Computed values

crystal  symmetry  method  result
Rh6Zn5Sn  Cmmm  DFT-r2SCAN  rhodium 4d density of states at the Fermi energy per eV per rhodium atom 0.51; zinc 3d density of states at the Fermi energy per eV per zinc atom 0.015; tin 5s density of states at the Fermi energy per eV per tin atom 0.036; tin 5p density of states at the Fermi energy per eV per tin atom 0.16
GaCr3  Fm-3m  DFT-r2SCAN  chromium 3d density of states at the Fermi energy per eV per chromium atom 0.16; gallium 4s density of states at the Fermi energy per eV per gallium atom 0.030; gallium 4p density of states at the Fermi energy per eV per gallium atom 0.049
ScPd7P2  I4/mmm  DFT-r2SCAN  scandium 3d density of states at the Fermi energy per eV per scandium atom 0.17; palladium 4d density of states at the Fermi energy per eV per palladium atom 0.29; phosphorus 3p density of states at the Fermi energy per eV per phosphorus atom 0.54
SnIn  P4/mmm  DFT-r2SCAN  indium 5s density of states at the Fermi energy per eV per indium atom 0.14; indium 5p density of states at the Fermi energy per eV per indium atom 0.26; tin 5s density of states at the Fermi energy per eV per tin atom 0.082; tin 5p density of states at the Fermi energy per eV per tin atom 0.49
Ga3FeMn2  Cmce  DFT-r2SCAN  manganese 3d density of states at the Fermi energy per eV per manganese atom 0.33; iron 3d density of states at the Fermi energy per eV per iron atom 0.39; gallium 4s density of states at the Fermi energy per eV per gallium atom 0.008; gallium 4p density of states at the Fermi energy per eV per gallium atom 0.16
ZrCaSb  P4/nmm  r²SCAN+rVV10  calcium 3d density of states at the Fermi energy per eV per calcium atom 0.073; zirconium 4d density of states at the Fermi energy per eV per zirconium atom 0.64; antimony 5s density of states at the Fermi energy per eV per antimony atom 0.002; antimony 5p density of states at the Fermi energy per eV per antimony atom 0.026
Au2ZrGa  I4/mmm  DFT-r2SCAN  gold 5d density of states at the Fermi energy per eV per gold atom 0.10; zirconium 4d density of states at the Fermi energy per eV per zirconium atom 0.88; gallium 4s density of states at the Fermi energy per eV per gallium atom 0.11; gallium 4p density of states at the Fermi energy per eV per gallium atom 0.29
BaMg3Pt2  C2/m  DFT-r2SCAN  barium 5d density of states at the Fermi energy per eV per barium atom 0.58; platinum 5d density of states at the Fermi energy per eV per platinum atom 0.14
ScNbPd14  P4/mmm  DFT-r2SCAN  scandium 3d density of states at the Fermi energy per eV per scandium atom 0.34; niobium 4d density of states at the Fermi energy per eV per niobium atom 1.05; palladium 4d density of states at the Fermi energy per eV per palladium atom 0.82
Au2RhMn  I-4m2  DFT-r2SCAN  manganese 3d density of states at the Fermi energy per eV per manganese atom 0.28; rhodium 4d density of states at the Fermi energy per eV per rhodium atom 1.09; gold 5d density of states at the Fermi energy per eV per gold atom 0.15
LaNiAl3  Pnma  DFT-r2SCAN  lanthanum 5d density of states at the Fermi energy per eV per lanthanum atom 0.90; lanthanum 4f density of states at the Fermi energy per eV per lanthanum atom 0.077; nickel 3d density of states at the Fermi energy per eV per nickel atom 0.40; aluminum 3p density of states at the Fermi energy per eV per aluminum atom 0.29
AlPtSr  P4/nmm  DFT-r2SCAN  strontium 4d density of states at the Fermi energy per eV per strontium atom 0.60; platinum 5d density of states at the Fermi energy per eV per platinum atom 0.24; aluminum 3p density of states at the Fermi energy per eV per aluminum atom 0.56
La6P2NS3  C2/m  r²SCAN+rVV10  lanthanum 5d density of states at the Fermi energy per eV per lanthanum atom 0.55; lanthanum 4f density of states at the Fermi energy per eV per lanthanum atom 0.086; phosphorus 3p density of states at the Fermi energy per eV per phosphorus atom 0.074; nitrogen 2p density of states at the Fermi energy per eV per nitrogen atom 0.042; sulfur 3p density of states at the Fermi energy per eV per sulfur atom 0.058
Ga2ZnCa8  C2/m  DFT-r2SCAN  calcium 3d density of states at the Fermi energy per eV per calcium atom 0.29; zinc 3d density of states at the Fermi energy per eV per zinc atom 0.005; gallium 4s density of states at the Fermi energy per eV per gallium atom 0.004; gallium 4p density of states at the Fermi energy per eV per gallium atom 0.24
Al2Nb3HfC2  P3m1  DFT-r2SCAN  hafnium 5d density of states at the Fermi energy per eV per hafnium atom 0.58; niobium 4d density of states at the Fermi energy per eV per niobium atom 0.61; aluminum 3p density of states at the Fermi energy per eV per aluminum atom 0.13; carbon 2p density of states at the Fermi energy per eV per carbon atom 0.071
Rh3MgB2  P6/mmm  DFT-r2SCAN  rhodium 4d density of states at the Fermi energy per eV per rhodium atom 0.22; boron 2p density of states at the Fermi energy per eV per boron atom 0.075
Zn5PdLa2  Cmcm  DFT-r2SCAN  lanthanum 5d density of states at the Fermi energy per eV per lanthanum atom 1.08; lanthanum 4f density of states at the Fermi energy per eV per lanthanum atom 0.12; palladium 4d density of states at the Fermi energy per eV per palladium atom 0.11; zinc 3d density of states at the Fermi energy per eV per zinc atom 0.009
ZnPdNd  P-62m  DFT-r2SCAN  neodymium 5d density of states at the Fermi energy per eV per neodymium atom 1.03; palladium 4d density of states at the Fermi energy per eV per palladium atom 0.15; zinc 3d density of states at the Fermi energy per eV per zinc atom 0.007
Sn2Pd8S  Immm  DFT-r2SCAN  palladium 4d density of states at the Fermi energy per eV per palladium atom 0.24; tin 5s density of states at the Fermi energy per eV per tin atom 0.055; tin 5p density of states at the Fermi energy per eV per tin atom 0.39; sulfur 3p density of states at the Fermi energy per eV per sulfur atom 0.21
VNb6Ta  Cmmm  DFT-r2SCAN  tantalum 5d density of states at the Fermi energy per eV per tantalum atom 1.18; niobium 4d density of states at the Fermi energy per eV per niobium atom 1.02; vanadium 3d density of states at the Fermi energy per eV per vanadium atom 1.06
Y3Co3Zn  Cmcm  DFT-r2SCAN  yttrium 4d density of states at the Fermi energy per eV per yttrium atom 0.56; cobalt 3d density of states at the Fermi energy per eV per cobalt atom 0.44; zinc 3d density of states at the Fermi energy per eV per zinc atom 0.011
SmLiGe  P-62m  DFT-r2SCAN  samarium 5d density of states at the Fermi energy per eV per samarium atom 0.037; germanium 4s density of states at the Fermi energy per eV per germanium atom 0.00; germanium 4p density of states at the Fermi energy per eV per germanium atom 0.046
Au5Ag2Ba5  C2/m  DFT-r2SCAN  barium 5d density of states at the Fermi energy per eV per barium atom 0.67; silver 4d density of states at the Fermi energy per eV per silver atom 0.021; gold 5d density of states at the Fermi energy per eV per gold atom 0.035
TaZr2Ca3N6  C2/m  DFT-r2SCAN  calcium 3d density of states at the Fermi energy per eV per calcium atom 0.16; zirconium 4d density of states at the Fermi energy per eV per zirconium atom 0.31; tantalum 5d density of states at the Fermi energy per eV per tantalum atom 0.34; nitrogen 2p density of states at the Fermi energy per eV per nitrogen atom 0.056
Cu4Mg3Ge2  P-62m  DFT-r2SCAN  copper 3d density of states at the Fermi energy per eV per copper atom 0.12; germanium 4s density of states at the Fermi energy per eV per germanium atom 0.028; germanium 4p density of states at the Fermi energy per eV per germanium atom 0.78
ThGdAs2  R-3m  r²SCAN+rVV10  gadolinium 5d density of states at the Fermi energy per eV per gadolinium atom 0.46; gadolinium 4f density of states at the Fermi energy per eV per gadolinium atom 0.056; thorium 6d density of states at the Fermi energy per eV per thorium atom 0.51; thorium 5f density of states at the Fermi energy per eV per thorium atom 0.27; arsenic 4s density of states at the Fermi energy per eV per arsenic atom 0.003; arsenic 4p density of states at the Fermi energy per eV per arsenic atom 0.083
NiAg3Br2F6  C2/m  r²SCAN+U  silver 4d density of states at the Fermi energy per eV per silver atom 0.31; nickel 3d density of states at the Fermi energy per eV per nickel atom 0.079; bromine 4p density of states at the Fermi energy per eV per bromine atom 0.38; fluorine 2p density of states at the Fermi energy per eV per fluorine atom 0.080
Bi2Te  I41/amd  r²SCAN+rVV10  bismuth 6s density of states at the Fermi energy per eV per bismuth atom 0.030; bismuth 6p density of states at the Fermi energy per eV per bismuth atom 0.29; tellurium 5s density of states at the Fermi energy per eV per tellurium atom 0.006; tellurium 5p density of states at the Fermi energy per eV per tellurium atom 0.21
IrRh6Fe2  C2/m  DFT-r2SCAN  iron 3d density of states at the Fermi energy per eV per iron atom 0.62; rhodium 4d density of states at the Fermi energy per eV per rhodium atom 1.10; iridium 5d density of states at the Fermi energy per eV per iridium atom 0.89
Sn2Ba  Fd-3m  DFT-r2SCAN  barium 5d density of states at the Fermi energy per eV per barium atom 0.33; tin 5s density of states at the Fermi energy per eV per tin atom 0.12; tin 5p density of states at the Fermi energy per eV per tin atom 0.46
Sn3CoY  I4mm  DFT-r2SCAN  yttrium 4d density of states at the Fermi energy per eV per yttrium atom 0.31; cobalt 3d density of states at the Fermi energy per eV per cobalt atom 0.54; tin 5s density of states at the Fermi energy per eV per tin atom 0.049; tin 5p density of states at the Fermi energy per eV per tin atom 0.19
PdSe2  Cmce  r²SCAN+rVV10  palladium 4d density of states at the Fermi energy per eV per palladium atom 0.23; selenium 4p density of states at the Fermi energy per eV per selenium atom 0.31